Simulation summary

When a C atom (in a molecule with no bond to the surface; bonded to 2 H and 2 C) of intact adsorbed EtCOOH on α-cristobalite SiO2(101) with 2.4 OSiMe3 and 2.4 OH per nm² (coverage 0.61 per nm²) is calculated with HSE06 ΔSCF on r2SCAN+rVV10 geometries (remark: not checked against measurements; one of several forms of this termination; at best metastable, as a reacted form is lower), the core-level C 1s binding-energy shift (relative to C bonded to 2 H and 2 C in gaseous EtCOOH) is -0.98 eV.
We ran PBE0-D3(BJ)/SMD//B3LYP-D4 on the aqueous cleavage of the Si-Sb bond of SiH2(OH)-SbH2 (a cluster model of antimony-doped silicon) by OH⁻ with N(CH3)4⁺ (associative alternative to the most favorable pathway found, 1 M etchant as a preformed complex, 3 added explicit waters) (remark: this method missed its lab check) and found that its Gibbs energy barrier at 25 °C (largest rise from the reactants or any minimum reached first) is 61.3 kJ/mol.
We ran r2SCAN-D4//ωB97X-D3(BJ) on the gas-phase dissociation CoCp(SMe2) → Co(SMe2) + Cp (remark: not checked against measurements; a ground state's spin is unsure) and found that its bond dissociation energy at 0 K is 3.86 eV.
We ran HSE06 on r2SCAN geometries on a hydroxyl's H at interstitial H (charge +1) in amorphous In-Ga-Zn oxide (In:Ga:Zn = 2:1:1) (remark: such values missed their lab check, which had only other elements; a learned potential made the glass; some sites aren't minima in HSE06; some sites include a lasting rearrangement of the glass) and found that its size of the quadrupole coupling C_Q of ²H (mean over the 3 sites where its O is bonded to 1 In and 2 Zn) is 0.219 MHz.
We ran r2SCAN on an O atom (bonded to 1 In and 2 Zn; 2.63 Å from the defect) at an O vacancy (charge +2; the missing O was bonded to 1 In and 2 Ga; nearest metals Ga at 2.4 Å, In at 2.5 Å, Ga at 2.5 Å, Zn at 2.9 Å and Zn at 3.3 Å) in amorphous In-Ga-Zn oxide (In:Ga:Zn = 1:3:2) (remark: not checked against measurements; a learned potential made the glass; without the cell's charged background, about 0.2 eV higher per unit of positive charge; with the core hole its sign may differ) and found that its initial-state O 1s binding-energy shift (relative to its element's mean in the defect-free film) is -0.59 eV and its initial-state O 1s binding-energy shift (relative to the same atom without the defect) is 0.06 eV.
We ran r2SCAN ΔSCF on r2SCAN+rVV10 geometries on a surface O atom (bonded to 2 La, and to Ta of the adsorbate; 0.2 Å below the adsorbate-free surface's top heavy atom) beside the adsorbed product of the step O-Ta(NtBu)(NEt2)2* + H2O → O-Ta(NtBu)(NEt2)(OH)* + HNEt2 (earlier: Ta(NtBu)(NEt2)3 binds at O-H and loses NEt2 as HNEt2) on hydroxylated (0001) slab of hexagonal La2O3 (OH coverage: 10.0 nm⁻²) (surface coverage 0.83 nm⁻²) (remark: its lab check passed, but had no case like this; one of several forms of this termination; the surface is metastable, as it has a lower form; the substrate's O line converged slowly; the product may have lower forms; a little less sure, as it converged slowly) and found that its core-level O 1s binding-energy shift (relative to the substrate's own line) is 0.94 eV and its final-state (screening) part of the O 1s shift (relative to the substrate's own line) is 0.26 eV.
When a surface Ni atom (bonded to 4 Si, and to 2 C of the adsorbate; 0.1 Å above the adsorbate-free surface's top heavy atom) beside intact adsorbed RuCp2 on bare NiSi (010) substrate (Pnma axes, b < a, c) (surface coverage 0.89 nm⁻²) is calculated with PBEsol ΔSCF on r2SCAN+rVV10 geometries (remark: its lab check passed, but had no case like this; the thin slab distorts; the surface is metastable, as it has a lower form; partly dissociated, with a bond stretched by over 18%; its calibration, in a metal, may not carry over), the core-level Ni 2p3/2 binding energy (from the Fermi level, calibrated to one measured line) is 852.96 eV.
We ran ωB97M-V/SMD//B3LYP-D4 on the TS1 structure on the aqueous-phase pathway for Ge–O scission of Ge(OH)3-OGe(OH)3 (a molecular model of GeO2) by the OH⁻ anion (2 further explicit waters, etchant at 1 mol/L, associative path; at this point: Ge-O forms and H transfer) and found that its Ge-O Wiberg bond order (bond to the leaving group) is 0.69, its intrinsic atomic orbital charge on the central Ge is 1.71 e, its intrinsic atomic orbital charge on the leaving O is -0.97 e and its Ge-O Wiberg bond order (forming bond) is 0.37.
We ran transition-state theory on r2SCAN+rVV10 on the ligand transfer F* + HCOOH → HCOO* + HF, which hands HCOO to a top La atom (originally bonded to 9 F) on (0001)-oriented LaF3 surface (1.33 nm^2 surface supercell) (remark: this method missed its lab check on barriers; a lower path may exist; the products lie above the transition state; the saddle may be that of another motion) and found that its log10 of the rate of crossing the barrier in s⁻¹ (from the gas at 1 Torr, per free site, 350 °C) is 4.8, its log10 of the rate constant of crossing the barrier in s⁻¹ (from the adsorbed state, 150 °C) is 6.8, its log10 of the rate constant of crossing the barrier in s⁻¹ (from the adsorbed state, 250 °C) is 7.8 and its log10 of the rate constant of crossing the barrier in s⁻¹ (from the adsorbed state, 350 °C) is 8.5.
We ran RPBE ΔSCF on r2SCAN+rVV10 geometries on a surface W atom (bonded to 10 W, and to Ti and I of the adsorbate; level with the adsorbate-free surface's top heavy atom; one of 4 alike) beside reacted TiI4 (split into I3Ti (on W) and I (on W)) on uncovered (110) face of tungsten (surface coverage 0.88 nm⁻²) (remark: its lab check passed, but had no case like this; other products may be lower) and found that its core-level W 4f7/2 binding energy (from the Fermi level, calibrated to one measured line) is 31.12 eV and its core-level W 4f7/2 binding-energy shift (relative to the substrate's own line) is -0.27 eV.
We ran r2SCAN on an O atom (neighbours In at 2.12 Å (which has 4 O), In at 2.15 Å (6 O), In at 2.32 Å (6 O), In at 2.35 Å (6 O); 3.56 Å from the defect) at interstitial H (charge -1; as H on metal; nearest metals In at 2.0 Å, In at 2.1 Å, In at 2.4 Å, In at 2.8 Å and In at 3.3 Å) in In2O3 in the amorphous phase (remark: such values missed their lab check; a learned potential made the glass; usually not the lowest form at this charge) and found that its quadrupole coupling C_Q of ¹⁷O is 4.26 MHz and its field-gradient asymmetry η is 0.66.
We ran rev-vdW-DF2 on the reaction Rh(MeCp)(chd)* → Rh(cyclo[C(CH2)CHCHCHCH])(chd)* + H* on Rh(211) precovered with 7.9 NH per nm² (1.78 nm² cell, chd: 1,3-cyclohexadiene) (remark: this method missed its lab check on clean surfaces' barriers; it binds differently on the clean surface) and found that its energy of the transition state less that on the clean surface, both relative to the gas is 3.20 eV.
We ran optB88-vdW//rev-vdW-DF2 on C2H5* → CH3CH* + H* on Si-terminated HfSi(210) (b < c < a) (remark: the same calculation in rev-vdW-DF2 missed its lab check) and found that its activation barrier from the adsorbed reactant is 0.80 eV.
We ran RPBE on rescaled r2SCAN geometries on F bound to the Ti vacancy in tetragonal Ti2CN (No. 141) (remark: not checked against measurements; the lowest interstitial has a host atom off its site, which may take a high barrier to reach; in the undisturbed crystal it would dissolve less, bind to vacancies much more strongly and perhaps move faster) and found that its log10 of the vacancies per host atom needed to trap half of the F (100 °C) is -52.4, its log10 of the vacancies per host atom needed to trap half of the F (400 °C) is -29.1 and its log10 of the vacancies per host atom needed to trap half of the F (800 °C) is -18.4.
When Si3H8* → SiH3SiH2SiH2* + H* on Co/Si-terminated CoSi(100) with 1.9 Cp/nm² preadsorbed (cell cross-section 1.56 nm^2) is calculated with optB88-vdW//rev-vdW-DF2 (remark: the same calculation in rev-vdW-DF2 missed its lab check on clean surfaces' barriers; an adsorbate has partly split), the reverse activation barrier from the separately adsorbed products is 0.61 eV.
We ran DD-r2SCAN on a calcium–nitrogen defect pair (CaY–NO) in cubic Y2O3 (global-minimum configuration found for each charge state) (remark: not checked against measurements) and found that its transition level above valence band (+2/+1) is 2.74 eV, its pressure coefficient of the transition level's height above the valence band (+2/+1) is -27 meV/GPa and its pressure coefficient of the transition level's depth below the conduction band (+2/+1) is 57 meV/GPa.
We ran RPBE on cubic CuI (No. 216) ([100] tensile deformation with full transverse and shear relaxation) and found that its true tensile stress (at 15% tensile strain) is 3.89 GPa, its true tensile stress (at 17.5% tensile strain) is 4.56 GPa, its true tensile stress (at 20% tensile strain) is 5.23 GPa, its true tensile stress (at 22.5% tensile strain) is 5.88 GPa, its true tensile stress (at 25% tensile strain) is 6.50 GPa and its true tensile stress (at 27.5% tensile strain) is 7.10 GPa.
When a C atom (in CHO2; bonded to H and 2 O) of reacted HCOOH (split into CHO2 (on Hf) and H (on O)) on bare, unpassivated (001) surface of the monoclinic polymorph of HfO2 (surface coverage 0.95 nm⁻²) is calculated with PBEsol ΔSCF on r2SCAN+rVV10 geometries (remark: not checked against measurements; the surface is metastable, as it has a lower form; other products may be lower; less sure, as electrons probably drifted into a level that the hole pulls down), the core-level C 1s binding-energy shift (relative to C bonded to H and 2 O in gaseous HCOOH) is -1.01 eV.
When a Zn atom (neighbours O at 1.90, 1.95 and 2.09 Å; H at 1.64 Å; nearest metal Zn at 2.92 Å; 1.64 Å from the defect) at an O vacancy holding one H (charge +1; as H on metal; the missing O was bonded to 5 Zn; nearest metals Zn at 1.9 Å, Zn at 2.3 Å, Zn at 2.3 Å, Zn at 2.4 Å and Zn at 2.7 Å) in amorphous oxide of Ga and Zn in the atomic ratio 1:5 is calculated with HSE06 ΔSCF on r2SCAN geometries (remark: not checked against measurements; a learned potential made the glass; without the cell's charged background, about 0.2 eV higher per unit of positive charge), the core-level Zn 2p binding-energy shift (relative to its element's mean in the defect-free film) is 0.17 eV.
When an In atom (with a share of the trapped electrons; neighbours O at 2.19, 2.19, 2.20 and 2.23 Å; nearest metal In at 2.77 Å; 4.04 Å from the defect) at interstitial H (charge -1; as a hydroxyl; nearest metals Ga at 2.4 Å, In at 2.7 Å, In at 2.8 Å, Ga at 2.8 Å and In at 3.0 Å) in amorphous In-Ga oxide (In:Ga = 2:1) is calculated with r2SCAN ΔSCF (remark: not checked against measurements; a learned potential made the glass; it may ionize in a larger cell; metals trap two of the electrons, and in HSE06 such forms are almost never as stable as charge +1; without the cell's charged background, about 0.2 eV higher per unit of positive charge), the core-level In 3d binding-energy shift (relative to its element's mean in the defect-free film) is -0.47 eV.
When arsenic in an interstitial position (As_i) in cubic Zn4SeS3 (No. 215) (atomically ordered alloy, growth limit most favourable to defect formation, arsenic chemical potential of 0 eV measured from the element) is calculated with r2SCAN with HSE06 band edges (remark: a lower state may be missing; the guest may have taken a host atom's site; an unsure finite-size correction; not checked against measurements), the formation energy with Fermi level at valence band top (charge +3) is 1.27 eV.
We ran r2SCAN+rVV10 on the band of the bend of GeH bonded to three Ge (4 modes per cell) beside the reacting site before the step Si2H6(g) → Si2H5* + H* (at two bonded surface atoms (bare Ge and bare Ge)) on otherwise H-covered Ge(110) (1.4 nm² cell) and found that its harmonic wavenumber of the band's lowest mode is 569 cm-1 and its harmonic wavenumber of the band's highest mode is 580 cm-1.
We ran HSE06 on r2SCAN geometries on an ordered alloy with scandium at a site fraction x = 1/6 on the gallium sublattice of GaN (No. 186) (wurtzite phase, neutral Ga5ScN6 cell with P31m symmetry, sheared on the (10-10) plane in the [-12-10] direction, all other stresses relaxed to zero) (remark: on a coarse k-mesh that may miss the band edges) and found that its band gap (from the highest filled to the lowest empty level, so zero if the guest adds carriers, at r2SCAN's highest stress) is 2.67 eV.
When W at the Σ9 (221)[1-10] symmetric tilt boundary in face-centred cubic Ir (substitutional (Ir replaced), solute loading 2.25 atoms per nm²) is calculated with r2SCAN + Landauer transport (remark: this method missed its lab check on pure metals' clean boundaries; may not be converged), the specific resistance added to the clean boundary's is 0.123 fΩ m², the specific resistance is 0.757 fΩ m², the mean electron reflection probability is 59.7 % and the Landauer conductance per area is 0.7888 ×10¹⁵ S/m².